one Li atom on free-standing monolayer 1H-MoS2 with a 21.8° tilt boundary of pentagons and heptagons, with S-S bonds, where it lands / r2SCAN+rVV10 (remark: this method missed its lab check) / atom-to-midplane distance of the sheet: 3.07 Å
Rh adatom on a free-standing 1H-WS2 monolayer with two neighbouring V_S2 column vacancies, top and bottom S missing in each, at the site where it adsorbs / r2SCAN+rVV10 (remark: this method missed its lab check) / atom-to-midplane distance of the sheet: 1.92 Å
single Y adatom on a free-standing pristine 1T-PtSe2 monolayer, at the preferred binding site / r2SCAN+rVV10 / atom-to-midplane distance of the sheet: 0.69 Å / Bader charge of Y: 1.91 e / Hirshfeld magnetic moment of Y: 0.01 Bohr magnetons / total spin moment of the cell: 1 Bohr magnetons / r_min(Y–Pt): 2.60 Å / r_min(Y–Se): 2.72 Å
lone Ta atom on a substrate-free pristine 1H-MoS2 single layer, at the site where it adsorbs / r2SCAN+rVV10 (remark: this method missed its lab check) / atom-to-midplane distance of the sheet: 2.52 Å
Al adatom on a free-standing 1H-MoS2 monolayer with two neighbouring V_S2 column vacancies, top and bottom S missing in each, at the site where it adsorbs / r2SCAN+rVV10 (remark: this method missed its lab check) / atom-to-midplane distance of the sheet: 2.83 Å
Ir adatom on a free-standing 1H-WSe2 monolayer with two neighbouring V_Se2 column vacancies, top and bottom Se missing in each, at the first-order saddle point of the penetration path / r2SCAN+rVV10 (remark: the top is a crossing of two electronic states) / atom-to-midplane distance of the sheet: 0.96 Å / Bader charge of Ir: -0.81 e / Hirshfeld magnetic moment of Ir: 0.13 Bohr magnetons / total spin moment of the cell: 1 Bohr magnetons / r_min(Ir–W): 2.38 Å / r_min(Ir–Se): 2.60 Å
one Br atom on free-standing monolayer h-BN with a four-atom hole (one N and its three neighbours) whose 6 rim atoms are replaced by O, at the point of landing / r2SCAN+rVV10 / distance to the membrane center plane: 2.45 Å / Bader charge on Br: -0.05 e / magnetic moment in the PAW sphere of Br: 0.64 μB / shortest guest–sheet Br–O distance: 3.02 Å / max. atomic displacement (sheet): 0.06 Å / M_tot (spin): 1 Bohr magnetons
one Ag atom on free-standing graphene with a divacancy rebuilt as three pentagons and three heptagons, where it lands / r2SCAN+rVV10 (remark: this method missed its lab check) / atom-to-midplane distance of the sheet: 2.28 Å
one Hf atom on free-standing pristine monolayer 1T-PtSe2, where it lands / r2SCAN+rVV10 (remark: this method missed its lab check) / atom-to-midplane distance of the sheet: 0.31 Å
single Y atom on freestanding 1T-TiS2 monolayer with two S vacancies at nearest sites on opposite faces, at the preferred binding site / r2SCAN+rVV10 / atom-to-midplane distance of the sheet: 1.67 Å / Bader charge of Y: 1.96 e / r_min(Y–S): 2.52 Å / r_min(Y–Ti): 3.41 Å
Sr adatom on substrate-free graphene with a 5/7-ring tilt grain boundary of misorientation 21.8°, at the site where it adsorbs / r2SCAN+rVV10 (remark: this method missed its lab check) / atom-to-midplane distance of the sheet: 2.06 Å
single V adatom on freestanding graphene with a divacancy passivated by 4 H atoms, one per edge atom, at the site where it adsorbs / r2SCAN+rVV10 (remark: this method missed its lab check) / atom-to-midplane distance of the sheet: 0.71 Å